Simulation summary

| compound | space group | case | theory | remark | mean distance between the iron site and the 4 closest atoms [Å] |
|---|---|---|---|---|---|
| FeAgO4 | I-4 | on the lattice of RuAgO4 | GGA-PBEsol | doubtful | 1.637 |
| FeCdSn2SbAs3 | Cm | - | r²SCAN | not the ground state | 2.475 |